Within DFT-r2SCAN, K2Se5 (space group C2/m, #12) is found to have a heat of formation of -0.69 eV atom⁻¹.

Ga3Al2P4Sb (space group Cm, #8) was studied in LAK (remark: doubtful), where its electron effective mass m* equals 0.42 mₑ.

Within DFT-PBEsol, CsKGe2As2 (space group P3m1) is found to have a median energy of optical transitions of 2.988 eV.

Zn8Se5STe2 (space group F222, #22) was studied in DFT-HSE06, where its calculated band gap equals 0.00 eV.

Zr4MoN4 (space group I4/m, #87) was studied in vdW-DF3-opt2 (remark: doubtful: it includes the strain energy of another functional's geometry), where its heat of formation equals -1.64 eV atom⁻¹.

Within DFT-r2SCAN, BaTiSb2 (space group Cmcm) is found to have a mean atomic volume of 31.9 Å^3/atom.

Within MACE-MPA-0 (machine-learned potential), Er3GaO (space group Pm-3m, #221) is found to have a lowest q = 0 optical phonon frequency ν_opt (minus sign if imaginary) of 89.98 cm-1.

Mo2SSeTe2 (space group P3m1, #156) was studied in r2SCAN+D3(BJ), where its density ρ equals 6.981 g/cc, its mean nearest-neighbor separation equals 2.558 Å, its a-axis length equals 3.382 Å, its lattice constant c equals 13.41 Å and its average of the 6 shortest interatomic distances from the Mo site equals 2.595 Å.